formula & symmetry & functional & remark & calculated band gap [eV] & measured \\
\hline
Ta4GeC3 & P63/mmc & HSE06 hybrid DFT & - & 0.00 & - \\
monoclinic Li$_{3}$Nd$_{2}$(BO$_{3}$)$_{3}$ & P2$_{1}$/c & HSE06 hybrid DFT & 4f levels left out & 6.50 & - \\
rhombohedral GeSiAs & R$\bar{3}$m & HSE06 hybrid DFT & - & 0.43 & - \\
monoclinic LiAgTiO$_{3}$ & C2/m & HSE06 hybrid DFT & - & 3.20 & - \\
WBSe3 & P-3m1 & DD-r2SCANH with spin-orbit coupling & - & 1.70 & - \\
cubic Cs$_{4}$Pb$_{3}$Sn & P$\bar{4}$3n & r2SCAN meta-GGA & - & 1.15 & - \\
NdWBO6 & P21 & r2SCANh & 4f levels left out & 4.94 & - \\
Gd3ScO6 & Cmc21 & r2SCAN meta-GGA & - & 4.05 & - \\
tetragonal ordered Cd$_{0.5}$Zn$_{0.5}$Br$_{2}$ & I4$_{1}$cd & r2SCAN meta-GGA & - & 3.44 & - \\
rhombohedral GeSbTe$_{3}$ & R3m & optB86b-vdW & - & 0.00 & - \\
LuAG garnet & - & HSE06 hybrid DFT & - & 6.64 & optical gap 7.5 eV (garnet, Ce3+-activated phosphor host) \\
tetragonal calcium silicon nitride & I$\bar{4}$2d & DD-r2SCANH & - & 6.21 & CaSiN2 (orthorhombic, Pbca): optical gap 4.16 eV (powder, diffuse reflection spectrum) \\